Simulation summary

[r²SCAN] Ba-Pd-Pt compound Ba₂PdPt₃ [R3̄m, rhombohedral]: absorption cross section per particle volume (C_abs/V) for a small sphere immersed in water, 400 to 700 nm = 17 μm²/μm³, absorption cross section per particle volume (C_abs/V) for a small sphere immersed in water, 700 to 1350 nm = 3.6 μm²/μm³
[r²SCAN] Sr-Mg-Ag compound Sr₂Mg₃Ag [R3̄m, rhombohedral]: absorption cross section per particle volume (C_abs/V) for a small sphere immersed in water, 400 to 700 nm = 45 μm²/μm³, absorption cross section per particle volume (C_abs/V) for a small sphere immersed in water, 700 to 1350 nm = 3.6 μm²/μm³
[r²SCAN] Ag-Zn-Al compound AgZnAl [P3m1, trigonal]: unscreened free-electron (Drude) plasma energy = 8.00 eV, minimum Drude plasma frequency over polarization directions = 7.39 eV, energy of the lowest plasmon mode = 11.73 eV, Q_LSP (−ε′/ε″) at 633 nm = 1.2, total solar absorptance of an opaque surface = 19 %, luminous transmittance T_lum for a 10 nm thin film = 17 %
[r²SCAN] calcium tantalum oxide Ca₆TaO₈ [Fm3̄m, cubic]: Ta local moment = 0.07 μ_B
[r²SCAN] potassium manganese ruthenium oxide KMnRuO₆ [P312, trigonal]: magnetization M = 0.00 μB/atom
[r²SCAN] Rb₂ScI₆O₁₈ [R3̄, rhombohedral]: Fermi-level DOS including spin-orbit effects = 0.35 per eV per atom
[r²SCAN+rVV10] lutetium bismuth gallium sulfide Lu₂BiGaS₆ [P2₁/m, monoclinic]: EFG tensor eigenvalue Vzz for Bi = 17.7 ×10²¹ V/m², EFG asymmetry parameter η at the Bi site = 0.99, unsigned quadrupole coupling constant (QCC) of Bi = 180 MHz, highest Bi NQR frequency = 27.5 MHz, EFG tensor eigenvalue Vzz for Ga = 3.93 ×10²¹ V/m², EFG asymmetry parameter η at the Ga site = 0.78
[r²SCAN] Ca2ZrPt3Ge4 [P-4m2]: Bader volume averaged over Ca sites = 13.8 Å^3, Bader volume averaged over Zr sites = 15.1 Å^3, Bader volume averaged over Pt sites = 25.9 Å^3, Bader volume averaged over Ge sites = 19.1 Å^3
[r²SCAN+rVV10] KCdSb [P4/nmm]: volume per atom = 31.4 Å^3/atom
[r²SCAN+rVV10] thallium magnesium protactinium selenide Tl₃Mg₂PaSe₆ [C2/m, monoclinic]: number of electrons in occupied 6s states per Tl atom = 1.9, thallium 6s band centre (filled states only, valence band top at zero) = -4.47 eV, number of electrons in occupied 6p states per Tl atom = 1.0, number of electrons in occupied 6d states per Pa atom = 2.8, number of electrons in occupied 5f states per Pa atom = 1.7, protactinium 5f band centre (filled states only, valence band top at zero) = -1.26 eV
[r²SCAN] La-Pd-Ag-Al compound La₂Pd₄AgAl₃ [P4̄m2, tetragonal]: reflectance at a wavelength of 450 nm = 48 %, reflectance at a wavelength of 550 nm = 57 %, reflectance at a wavelength of 633 nm = 62 %, reflectance at a wavelength of 650 nm = 62 %
[HSE] lanthanum silver iodide LaAgI₄ [C2/m, monoclinic]: calculated bandgap = 2.52 eV